With r2SCAN, we obtain for a neutral Cs vacancy (6-fold site) in Cs3AgF4 (Immm) (32-atom cell) a calculated width of the largest electronic gap close to EF of 2.762 eV and a calculated energy of the lowest unoccupied state relative to the highest occupied state of 0.000 eV.
Calculations on a neutral S-on-Ir antisite in IrGaS (Pmn21) (24-atom cell) with HSE06 yield a calculated width of the largest electronic gap close to EF of 0.592 eV and a calculated energy of the lowest unoccupied state relative to the highest occupied state of 0.000 eV.
Calculations on Ru substituting for Os in OsSbTe (P21/c) (1 in 16) with AM05 yield a calculated width of the largest electronic gap close to EF of 0.828 eV and a calculated energy of the lowest unoccupied state relative to the highest occupied state of 0.828 eV.
With HSE06, we obtain for La5AgTe8 (I-4) a calculated width of the largest electronic gap close to EF of 1.611 eV and a calculated energy of the lowest unoccupied state relative to the highest occupied state of 1.611 eV.
With HSE06, we obtain for a neutral Cd-on-Mg antisite defect (site 2 of 3) in Mg3Cd4S6Se (Cm) (28-atom cell) a calculated width of the largest electronic gap close to EF of 2.502 eV and a calculated energy of the lowest unoccupied state relative to the highest occupied state of 2.502 eV.
With HISS, we obtain for CaZrTeO6 (P312) a calculated width of the largest electronic gap close to EF of 5.606 eV and a calculated energy of the lowest unoccupied state relative to the highest occupied state of 5.606 eV.
In the lab, undoped AgInTe2 (chalcopyrite, I-42d) shows a band gap of 0.96 eV. Calculations on In-site Ga in silver indium telluride (P-4m2) (1 in 8) with N12-SX yield a calculated width of the largest electronic gap close to EF of 0.656 eV and a calculated energy of the lowest unoccupied state relative to the highest occupied state of 0.656 eV.
With HSE06, we obtain for O-site Cl (site 1 of 3) in a sheet of SnI2O6F2 (1 in 18) a calculated width of the largest electronic gap close to EF of 1.802 eV, a calculated energy of the lowest unoccupied state relative to the highest occupied state of 1.802 eV, a M_tot per cell of 1 Bohr magnetons and a largest on-site spin moment of 0.160 Bohr magnetons.
Calculations on Zr-site Lu (site 2 of 2) in Zr3Ni4Bi2Sb2 (Fmm2) (1 in 9) with HSE06 yield a calculated width of the largest electronic gap close to EF of 0.413 eV and a calculated energy of the lowest unoccupied state relative to the highest occupied state of 0.000 eV.
With HSE06, we obtain for a neutral O vacancy (site 4 of 4) in KH3Cu2S2O10 (C2/m) (36-atom cell) (remark: doubtful) a calculated width of the largest electronic gap close to EF of 2.575 eV.
With LAK, we obtain for Tl-site Cd in Tl2ZrF6 (P-3m1) (1 in 6) a calculated width of the largest electronic gap close to EF of 2.634 eV and a calculated energy of the lowest unoccupied state relative to the highest occupied state of 1.329 eV.
With r2SCAN, we obtain for ZrSn4S7Se3 (P3m1) a calculated width of the largest electronic gap close to EF of 0.891 eV and a calculated energy of the lowest unoccupied state relative to the highest occupied state of 0.891 eV.
With N12-SX, we obtain for a neutral Sn vacancy in a sheet of MnSnS4 (36-atom cell) a calculated width of the largest electronic gap close to EF of 1.022 eV, a calculated energy of the lowest unoccupied state relative to the highest occupied state of 1.022 eV, a M_tot per cell of 18 Bohr magnetons and a largest on-site spin moment of 2.999 Bohr magnetons.
With TASK, we obtain for Ga4Al2PAs5 (P1) a calculated width of the largest electronic gap close to EF of 1.992 eV and a calculated energy of the lowest unoccupied state relative to the highest occupied state of 1.992 eV.
With HSE06, we obtain for a neutral Te vacancy in Cd4Se3Te (P-4m2) (32-atom cell) (remark: doubtful) a calculated width of the largest electronic gap close to EF of 1.597 eV and a calculated energy of the lowest unoccupied state relative to the highest occupied state of 1.597 eV.
Calculations on Rb6Zn3PTe5 (P-1) (far pair) with HSE06 yield a calculated width of the largest electronic gap close to EF of 1.260 eV, a calculated energy of the lowest unoccupied state relative to the highest occupied state of 1.020 eV, a M_tot per cell of 2 Bohr magnetons, a largest on-site spin moment of 0.466 Bohr magnetons and an E_int of the pair (< 0 for attraction) of 0.019 eV.
With rVV10, we obtain for Sn2InSbSe5 (P21) a calculated width of the largest electronic gap close to EF of 0.719 eV and a calculated energy of the lowest unoccupied state relative to the highest occupied state of 0.719 eV.
With HSE06, we obtain for N-site P in Ba2AuN (R-3m) (1 in 13) a calculated width of the largest electronic gap close to EF of 1.222 eV and a calculated energy of the lowest unoccupied state relative to the highest occupied state of 1.222 eV.
In experiments on undoped CdSe (phase not stated), the band gap is 1.74 eV (bulk, direct). With HSE06, we obtain for Cd-site Hf in cadmium selenide (Fm-3m) (1 in 16) a calculated width of the largest electronic gap close to EF of 0.403 eV and a calculated energy of the lowest unoccupied state relative to the highest occupied state of 0.000 eV.
With LDA, we obtain for P substituting for Se (site 2 of 4) in Zn2SSe (Pm) (1 in 8) a calculated width of the largest electronic gap close to EF of 1.237 eV and a calculated energy of the lowest unoccupied state relative to the highest occupied state of 0.000 eV.
With HSE06, we obtain for Se-site P (site 2 of 6) in Mg3CdZn2Se6 (Cm) (1 in 18) (remark: doubtful) a calculated width of the largest electronic gap close to EF of 1.699 eV and a calculated energy of the lowest unoccupied state relative to the highest occupied state of 0.562 eV.
Calculations on Se-site Te (site 1 of 4) in GeBi4Se7 (P-3m1) (1 in 21) with HSE06 yield a calculated width of the largest electronic gap close to EF of 0.900 eV and a calculated energy of the lowest unoccupied state relative to the highest occupied state of 0.900 eV.
With HSE06, we obtain for tetragonal PbTiO3 (P4mm) a calculated width of the largest electronic gap close to EF of 2.981 eV and a calculated energy of the lowest unoccupied state relative to the highest occupied state of 2.981 eV.
Calculations on a neutral Cl vacancy in Rb2PdF2Cl2 (Pmm2) (28-atom cell) with r2SCAN+D3(BJ) yield a calculated width of the largest electronic gap close to EF of 1.664 eV and a calculated energy of the lowest unoccupied state relative to the highest occupied state of 1.167 eV.